DFT results

When Ge on Zr's site in PbZrO3 in Pbam is calculated with HSE06, the distance from the Ge atom to its nearest neighbour, O (charge +4) is 1.77 Å, the displacement of the Ge atom from the lattice site (charge +4) is 0.26 Å, the distance from the Ge atom to its nearest neighbour, O (charge +3) is 1.76 Å, the displacement of the Ge atom from the lattice site (charge +3) is 0.53 Å, the distance from the Ge atom to its nearest neighbour, O (charge 0) is 1.82 Å and the displacement of the Ge atom from the lattice site (charge 0) is 0.19 Å. We ran HSE06 on a Ge atom occupying a Ti lattice site in rutile TiO2 (remark: this charge state isn't settled) and found that its distance from the Ge atom to its nearest neighbour, O (charge +2) is 1.77 Å and its displacement of the Ge atom from the lattice site (charge +2) is 0.27 Å.